Calculated properties

compound, symmetry, case, functional, remark, result
SiO₂ (silica), Pccn, (100)-plane biaxial strain: +2%, non-SCC DFTB (tight binding), -, energy difference ΔE with respect to the unstrained lattice 6.672 meV per atom; avg. in-plane stress (+ = tension) 4.118 GPa
AlGa3N4, P3m1, -, GGA-PBE, -, cell volume per atom 11.8 Å^3/atom
ordered SnS₁.₂₅Se₀.₇₅, -, 2D form, LDA, doubtful, electron affinity (EA) 5.40 eV
ZrSnSSe₃, P3m1, -, HSE06@PBE, -, computed band gap E_g 1.21 eV
MgCo₂O₃, Imm2, -, rigid-ion Morse (force field), not the ground state, lowest optical phonon frequency at Γ (imaginary shown as negative) 129.5 cm-1
In₃AlPAs₃, Pm, -, HSE06, -, computed band gap E_g 1.16 eV
CrWN₂, P3̄m1, -1% [0001] uniaxial strain, GGA-PBE, doubtful, computed band gap E_g 0.00 eV
FeNi₅, P3̄m1, +1.2% [0001] uniaxial strain, GGA-PBE, -, "density of states N(E) averaged over approximately E_F ± 0.2 eV 1.375 states/eV per atom; spin polarization around the Fermi energy -74.46 %; highest spin magnetic moment among all atomic sites 2.528 μ_B; energy difference ΔE with respect to the unstrained lattice 1.430 meV per atom; σ (uniaxial, tension positive) 3.709 GPa"